First-principles data

- AlN, native nitrogen interstitial (N_i), charge +1, spin 1, about Cs symmetry, nucleus: Al with 4 N at 1.84 to 1.90 Å, 1.9 Å from the atom with the most spin: r2SCAN on HSE06 geometries ²⁷Al nuclear quadrupole coupling constant (NQCC) 12.3 MHz, Voronoi spin population of the atom 0.027 electrons
- θ-Al2O3 (C2/m), vacancy of Al next to a vacancy of O, charge 0, spin 1/2, on the Al site with 4 O at a mean 1.77 Å and the O site with 3 Al at a mean 1.83 Å, about Cs symmetry, nucleus: Al with 6 O at 1.88 to 1.96 Å, part of the defect, 3.6 Å from the atom with the most spin: PBEsol on HSE06 geometries ²⁷Al nuclear quadrupole coupling constant (NQCC) 6.14 MHz, Voronoi spin population of the atom -0.001 electrons